Computed values

Calculations on BaI2 (barium iodide) in P42/mnm with r²SCAN yield an EST (hole) of 0.73 eV and an ε_STH − ε_VBM of 2.28 eV. Calculations on Sc2AsSe in R-3m with r²SCAN yield an E_f of -1.76 eV per atom.